Computed values

| crystal | space group | case | method | result |
|---|---|---|---|---|
| trigonal ZrP₂O₆F₂ | P3̄m1, no. 164 | 2D sheet, 1 ML | r²SCAN-L | computed bandgap energy 4.5 eV |
| tetragonal Cu₂PSe₄(101) surface | I4̄2m, no. 121 | film thickness 9.7 Å | LDA | density of electronic states g(E) within roughly 0.2 eV on either side of the Fermi level 0.796 states/eV per atom |